DFT results

1. rhombohedral In3Al2P2As3 (R3m, No. 160): DFT-PBEsol effective mass of electrons 0.06 mₑ